With r²SCAN, we obtain for C14 Laves phase ScTc2 (P63/mmc) a mass density of 7.95 g/cm³, an energy relative to the most stable decomposition products of -111 meV atom⁻¹ and a D(EF) of 1.04 per eV per atom.
With r2SCAN+U, we obtain for O4TaTi (I41md) a mass density of 7.09 g/cm³ and an energy relative to the most stable decomposition products of -46 meV atom⁻¹.
Calculations on Ag2MgSnTe4 (I-4) with r2SCAN+rVV10 yield a mass density of 5.46 g/cm³, an energy relative to the most stable decomposition products of 35 meV atom⁻¹ and a cohesive energy Ec of 3.05 eV atom⁻¹.
With r2SCAN+rVV10, we obtain for CsAu (P63/mmc) a mass density of 7.07 g/cm³, an energy relative to the most stable decomposition products of 6 meV atom⁻¹, a cohesive energy Ec of 2.61 eV atom⁻¹ and a D(EF) of 0.31 per eV per atom. In the lab, CsAu (CsCl type, Pm-3m) shows a density of 7.065 g/cm³.
With r²SCAN, we obtain for MoN2Sc (P63/mmc) a mass density of 6.72 g/cm³, an energy relative to the most stable decomposition products of 129 meV atom⁻¹, a cohesive energy Ec of 6.03 eV atom⁻¹ and a D(EF) of 0.76 per eV per atom.
With rev-vdW-DF2, we obtain for Bi2Sn2Te3 (R-3m) a mass density of 7.49 g/cm³, an energy relative to the most stable decomposition products of 67 meV atom⁻¹ and a D(EF) of 0.69 per eV per atom.
Calculations on Mo3O8TaZn (P21) with r2SCAN+U yield a mass density of 6.95 g/cm³ and an energy relative to the most stable decomposition products of 47 meV atom⁻¹.
Calculations on CaMg2O8P2 (P-3) with r²SCAN yield a mass density of 2.66 g/cm³, an energy relative to the most stable decomposition products of 26 meV atom⁻¹ and a cohesive energy Ec of 5.62 eV atom⁻¹.
With r2SCAN+rVV10, we obtain for B2 YMg (Pm-3m) a mass density of 3.42 g/cm³, a cohesive energy Ec of 3.20 eV atom⁻¹ and a D(EF) of 1.181 per eV per atom.
Calculations on V5ReN3 (Cm) with r²SCAN yield a mass density of 8.43 g/cm³, an energy relative to the most stable decomposition products of 174 meV atom⁻¹, a cohesive energy Ec of 5.92 eV atom⁻¹ and a D(EF) of 0.80 per eV per atom.
Calculations on Ba2BiCdO6 (I4/m) with r²SCAN yield a mass density of 7.44 g/cm³, an energy relative to the most stable decomposition products of 63 meV atom⁻¹, a cohesive energy Ec of 4.28 eV atom⁻¹ and a D(EF) of 0.42 per eV per atom.
Calculations on KS6U2 (R32) with r²SCAN yield a mass density of 4.48 g/cm³, an energy relative to the most stable decomposition products of 173 meV atom⁻¹, a cohesive energy Ec of 4.65 eV atom⁻¹ and a D(EF) of 0.00 per eV per atom.
Calculations on ordered ZnGa1.25Al0.75O4 (Pmma) with r²SCAN yield a mass density of 5.61 g/cm³, an energy relative to the most stable decomposition products of 5 meV atom⁻¹ and a cohesive energy Ec of 5.04 eV atom⁻¹.
With r²SCAN, we obtain for NbO3Ra (P63/mmc) a mass density of 8.29 g/cm³, an energy relative to the most stable decomposition products of 19 meV atom⁻¹, a cohesive energy Ec of 6.28 eV atom⁻¹ and a D(EF) of 0.24 per eV per atom.
Calculations on Hf2N2Zr (R3m) with r²SCAN yield a mass density of 11.21 g/cm³, an energy relative to the most stable decomposition products of 12 meV atom⁻¹, a cohesive energy Ec of 7.20 eV atom⁻¹ and a D(EF) of 0.29 per eV per atom.
With r2SCAN+rVV10, we obtain for (OF3)(PF6) (R3) a mass density of 2.62 g/cm³, an energy relative to the most stable decomposition products of 109 meV atom⁻¹ and a cohesive energy Ec of 2.79 eV atom⁻¹.